1. Ag2Zn2TeO6 (C2/m): r²SCAN + SOC valence spin splitting 0.00 meV, valence spin splitting coefficient α 0.00 eV Å, conduction spin splitting 0.00 meV, conduction spin splitting coefficient α 0.00 eV Å
2. Y6Mg23Co (Fm-3m): r²SCAN states at the Fermi level per eV per atom of its element (Y 4d) 1.27, states at the Fermi level per eV per atom of its element (Co 3d) 0.41
3. La2Pd4Sn3Bi (P-4m2): r²SCAN electrons per atom (filled shells, Sn 5s) 1.4, band centre from the Fermi level (filled shells, Sn 5s) -7.61 eV, electrons per atom (filled shells, Sn 5p) 2.8, band centre from the Fermi level (filled shells, Sn 5p) -2.76 eV, electrons per atom (filled shells, Bi 6s) 1.7, band centre from the Fermi level (filled shells, Bi 6s) -11.37 eV
4. PtInGa (Pnma): r²SCAN electrons per atom (filled shells, Pt 5d) 9.0, band centre from the Fermi level (filled shells, Pt 5d) -3.72 eV, electrons per atom (filled shells, In 5s) 1.0, band centre from the Fermi level (filled shells, In 5s) -6.16 eV, electrons per atom (filled shells, In 5p) 1.9, band centre from the Fermi level (filled shells, In 5p) -3.88 eV
5. Y2Ni4RuGe3 (P-4m2): r²SCAN mean Bader basin volume (Y) 14.8 Å³, mean Bader basin volume (Ni) 14.3 Å³, mean Bader basin volume (Ru) 18.3 Å³, mean Bader basin volume (Ge) 17.5 Å³
6. MgGaCrO4 (P4122): r²SCAN+U quadrupole coupling size (Ga) 8.42 MHz, highest NQR line (Ga) 4.21 MHz, field gradient Vzz (Cr) -0.95 ×10²¹ V/m², field gradient's asymmetry (Cr) 0.32, quadrupole coupling size (Cr) 3.46 MHz, highest NQR line (Cr) 1.76 MHz
7. PdCu6Au (P4/mmm): r²SCAN absorption of a small sphere in water (400 to 700 nm) 23 μm²/μm³, absorption of a small sphere in water (700 to 1350 nm) 3.2 μm²/μm³
8. TiCrSb (Pnma): r²SCAN nearest neighbours (Cr–Sb) 2.66 Å, nearest neighbours (Ti–Sb) 2.81 Å
9. KGaH4 (P42/nmc): HSE06 calculated least direct gap 5.70 eV, calculated band gap with spin-orbit coupling 5.63 eV
10. TlCd2NpO6 (R3): r²SCAN mean Bader basin volume (Tl) 25.0 Å³, mean Bader basin volume (Cd) 15.2 Å³, mean Bader basin volume (Np) 13.5 Å³, mean Bader basin volume (O) 14.5 Å³
11. PdGeO4 (C2/m): r²SCAN+rVV10 gap slope with pressure 13.0 meV/GPa, calculated gap slope with log volume -0.64 eV, calculated least direct gap slope with log volume -0.93 eV, hydrostatic bulk modulus 49.1 GPa
12. YPt3As (I4mm): r²SCAN bulk modulus 168 GPa
13. KV2Br8 (C2/m): r²SCAN+U+rVV10 states at the Fermi level per eV per atom of its element (V 3d) 1.57, states at the Fermi level per eV per atom of its element (Br 4p) 0.28
14. MoO(HSO4)(SO4) (P2_1/c): r²SCAN+U+rVV10 gap slope with pressure 8.4 meV/GPa, calculated gap slope with log volume -0.31 eV, calculated least direct gap slope with log volume -0.19 eV, log moment slope with log volume 0.08, hydrostatic bulk modulus 37.4 GPa
15. Ca2Rh3IrSn4 (P-4m2): r²SCAN energy of formation -0.61 eV per atom
16. TiV6Fe2 (C2/m): r²SCAN net moment 0.00 μB per atom
17. NiAsO4·H2O (C2/c): r²SCAN+U quadrupole coupling size (H) 0.200 MHz, highest NQR line (H) 0.154 MHz, field gradient Vzz (As) -2.35 ×10²¹ V/m², field gradient's asymmetry (As) 0.10, quadrupole coupling size (As) 17.7 MHz, highest NQR line (As) 8.84 MHz
18. KLiTiSe3 (C2/c): HSE06 calculated band gap 1.51 eV
19. Cs2Po (Fm-3m): r²SCAN+rVV10 distance to the next valence band 0.00 eV
20. C22H18CuN2O18Yb2 (P-1): r²SCAN+rVV10 other spins edge below the valence band top 0.34 eV, other spins edge above the conduction band bottom 1.58 eV
21. RbK2TiCl6 (P1): r²SCAN+U+rVV10 energy above hull 52 meV/atom, density 2.30 g/cm³
22. trigonal CsNO3: r²SCAN bulk over shear modulus 1.96, longitudinal sound speed 3.07 km/s, transverse sound speed 1.70 km/s, mean sound speed 1.89 km/s, Debye temperature 216 K, minimum lattice thermal conductivity 0.53 W/(m K)
23. La2MgIn (P4/mmm): r²SCAN electrons per atom (filled shells, La 5d) 2.4, band centre from the Fermi level (filled shells, La 5d) -1.31 eV, electrons per atom (filled shells, La 4f) 0.1, band centre from the Fermi level (filled shells, La 4f) -0.73 eV, electrons per atom (filled shells, In 5s) 1.2, band centre from the Fermi level (filled shells, In 5s) -5.27 eV
24. B-Ta2O5: r²SCAN shifted to the HSE06 gap refractive index at long wavelengths 2.18, electronic permittivity 4.75, refractive index at 589 nm 2.24, birefringence at long wavelengths 0.132, birefringence at 589 nm 0.152, Abbe number 28 [experimental value: Ta2O5 (phase not stated): refractive index = 2.28 (at 400 nm), electronic permittivity = 4.84 (from refractive index squared)]
25. Zr3PTe3 (P2_1/m): r²SCAN+rVV10 states at the Fermi level 0.42 per eV per atom
26. C17H15N3 (P-1): r²SCAN+rVV10 energy of formation 0.00 eV per atom
27. Ba2CrSbO6 (Fm-3m): r²SCAN+U shifted to the HSE06 gap refractive index at long wavelengths 2.04, electronic permittivity 4.18, refractive index at 589 nm 2.09, Abbe number 33, onset of direct absorption at 1 per μm 4.23 eV, calculated onset above band gap 1.30 eV
28. TiFeIrIn (F-43m): r²SCAN states at Fermi level with spin-orbit coupling 0.55 per eV per atom
29. NiSbO2 (R-3m): r²SCAN+U mean Bader basin volume (Ni) 8.8 Å³, mean Bader basin volume (Sb) 19.4 Å³, mean Bader basin volume (O) 11.8 Å³
30. Y12Pd6Bi (Im-3): r²SCAN energy of formation -0.69 eV per atom
31. MgFeCrO4 (Imma): r²SCAN+U elastic constant (C11) 300 GPa, elastic constant (C12) 95.5 GPa, elastic constant (C13) 144 GPa, elastic constant (C22) 309 GPa, elastic constant (C23) 144 GPa, elastic constant (C33) 242 GPa
32. BaCuTeO6 (P312): r²SCAN electron mass (in the ab plane) 4.1 m_e, electron mass (along c) 24 m_e